First-principles data

Q: What does DFT-r2SCAN give for an O atom (bonded to 1 In and 2 Zn; 3.50 Å from the defect) at an O vacancy holding one H (charge -1; as H on metal; the missing O was bonded to 1 Ga and 3 Zn; nearest metals Zn at 2.0 Å, Ga at 2.2 Å, Zn at 2.5 Å, Zn at 2.5 Å and Zn at 2.7 Å) in a-InGaZnO4 at a low density of 5.53 g/cm³ (remark: such values missed their lab check; a learned potential made the glass; it may ionize in a larger cell; metals trap two of the electrons, and in HSE06 such forms are almost never as stable as charge +1; the sign means little, as η is near 1)?
A: The electric quadrupole coupling constant C_Q of the O-17 nucleus is 4.64 MHz and the EFG asymmetry parameter η is 0.90.